First-principles data

According to r2SCAN+rVV10, CoNaF<sub>3</sub>(100) in Pnma (11.2-Å-thick slab) (remark: not the ground state; doubtful: it includes the strain energy of another functional's geometry) has a surface energy per unit area of 0.76 J m⁻².